First-principles data

Task: estimate the r2SCAN+D3(BJ) result for C<sub>2</sub>I<sub>4</sub>O<sub>2</sub>Pt<sub>2</sub> [C2/c] (under biaxial strain of -0.8% in the (010) plane).
Answer: energy relative to the unstrained cell 0.127 meV/atom and mean in-plane stress, positive in tension -0.088 GPa

Q: What does HSE06 hybrid DFT give for Ag<sub>2</sub>Bi<sub>2</sub>SeS<sub>5</sub> [Cm] (under an applied pressure of 3 GPa)?
A: The theoretical band gap is 0.00 eV.

Task: estimate the DFT (PBEsol) result for V<sub>5</sub>Ru<sub>4</sub>Co [P4/mmm].
Answer: net moment 0.15 μB/atom

Q: What does BEEF-vdW give for La<sub>3</sub>BiSe<sub>2</sub> [P-3m1]?
A: The volume is 31.7 Å³/atom.

Task: estimate the HSE12 result for NbRh<sub>2</sub> [Fd-3m].
Answer: density of states within about 0.2 eV of the Fermi level 1.032 states/eV per atom

Q: What does HSE06@PBE give for Hf2N2O [C2/m] (-2% biaxial strain in the (001) plane)?
A: The theoretical smallest direct gap is 3.316 eV.

Task: estimate the r2SCAN+rVV10 result for NbMoTe<sub>4</sub> [Amm2] (uniaxial [100] strain of +1.6%, laterally clamped).
Answer: density of states within about 0.2 eV of the Fermi level 0.527 states/eV per atom, energy relative to the unstrained cell 2.288 meV/atom and uniaxial stress, positive in tension 1.834 GPa

Q: What does MACE-MPA-0 (machine-learned potential) give for Sr<sub>2</sub>AuAsO<sub>6</sub> [C2/m]?
A: The energy of formation is -1.83 eV/atom.

Q: What does mBJ give for CuGaTi<sub>2</sub>O<sub>6</sub> [R3] (under biaxial strain of -3.6% in the (10-10) plane)?
A: The theoretical band gap is 0.76 eV.

Q: What does vdW-DF-cx give for MgCoIrSn [F-43m] (under biaxial strain of -3% in the (110) plane)?
A: The density of states within about 0.2 eV of the Fermi level is 0.523 states/eV per atom, the mean Fermi velocity is 3.356 10⁵ m/s, the spin polarisation near the Fermi level is 14.61 % and the largest spin moment on one atom is 0.157 μB.

Q: What does WC give for Cs<sub>2</sub>MnF<sub>2</sub>Br<sub>4</sub> [I4/mmm]?
A: The energy of formation is -1.76 eV/atom.

Task: estimate the HSE12s result for Na2Se [P63/mmc].
Answer: theoretical band gap 2.11 eV

Task: estimate the PET-OMat-S (machine-learned potential) result for Pd<sub>5</sub>Ni [C2/m].
Answer: bulk modulus 160 GPa

Q: What does MGGAC give for Ag4Au5Zn [P2/m] (+1% uniaxial strain along [100], other dimensions held)?
A: The density of states within about 0.2 eV of the Fermi level is 0.266 states/eV per atom.

Task: estimate the DFT (PBEsol) result for Ag<sub>10</sub>Au<sub>2</sub>In<sub>3</sub>Bi [Pmmm].
Answer: volume 18.3 Å³/atom

Task: estimate the DFT (PBEsol) result for Ba<sub>2</sub>Ag<sub>4</sub>InSn<sub>3</sub> [P-4m2].
Answer: energy of formation -0.42 eV/atom